Computed values

compound	symmetry	case	functional	remark	result
AlCu3	No. 59	V_Cu–O_i pair, V_Cu(4e), a shorter than b	PBEsol	not checked against measurements; a lower pair with a displaced host atom isn't counted	E_f − E_f,min for O sites, Cu-rich limit bounded by zero native defect formation energy 0.20 eV; E_f − E_f,min for O sites, Al-rich limit bounded by zero native defect formation energy 0.06 eV; relative formation energy of O (most stable site = 0) at chemical potentials midway between the two limits 0.10 eV
diplatinum silicide	No. 139	O_i	PBEsol	not checked against measurements	E_f − E_f,min for O sites, Pt-rich limit bounded by zero native defect formation energy 0.34 eV
columbium	No. 229	V_Nb–O_i pair	PBEsol	not checked against measurements	ΔE_f relative to the most stable O site 2.04 eV
Al3Cu2	No. 164	V_Al–O_i pair, V_Al at Wyckoff 2d	r2SCAN	not checked against measurements; a lower pair with a displaced host atom isn't counted; only metastable, as the same atoms are lower as a pair	E_f − E_f,min for O sites, Cu-rich limit bounded by zero native defect formation energy 1.19 eV; E_f − E_f,min for O sites, Al-rich limit bounded by zero native defect formation energy 1.82 eV; relative formation energy of O (most stable site = 0) at chemical potentials midway between the two limits 1.42 eV